First-principles data

near-interface Ge_In plus H in an a-HfO$_2$/a-In$_2$O$_3$ stack, a-In$_2$O$_3$ side of interface 1, d = 3.1 Å by r2SCAN (remark: one site in one model; includes a wider rearrangement of the stack; its depth differs with its charge; not checked against measurements) -> binding energy (positive if bound) relative to interstitial H 4.9 Å into the amorphous In2O3 (Fermi level at the VBM of amorphous In2O3) -0.29 eV, binding energy (positive if bound) relative to interstitial H 4.9 Å into the amorphous In2O3 (Fermi level at mid-gap of amorphous In2O3) -0.29 eV